Simulation summary

DFT-LDA gives a (11-20)-oriented surface of Zn4CdSe2Te3 (R3m, No. 160) (slab thickness = 4.2 Å) an electron affinity (EA) of 3.36 eV. HISS+SOC predicts that a (010)-oriented surface of silver difluoride (Pbcn, No. 60) (slab thickness = 5.3 Å) has an electron affinity (EA) of 7.87 eV. DFT-LDA predicts that the (11-20) surface of In2Ga3AsSb4 (R3m) (8.8 Å film) has an electron affinity (EA) of 3.99 eV. GGA-PBEsol gives the (010) surface of Li2BrI (Cm) (4.3 Å film) an electron affinity (EA) of 2.06 eV. r²SCAN gives a (101)-oriented surface of AgLaF4 (P4/mmm, No. 123) (slab thickness = 6.6 Å) an electron affinity (EA) of 2.85 eV. GGA-PBEsol predicts that a thin (11-20)-oriented layer of CaBa4Te5 (parent-cubic {110} orientation, thickness of about 10 Å, with replacement of the outermost barium by strontium) has an electron affinity (EA) of 2.81 eV. HSE06+D3 predicts that a two-dimensional (2D) nanosheet of LaBrI2 (Cmcm, No. 63) (layer count 1) has an electron affinity (EA) of 3.31 eV. r²SCAN predicts that the (101) surface of SrAl2Te4 (P4/nbm) (7.7 Å film) has an electron affinity (EA) of 3.42 eV.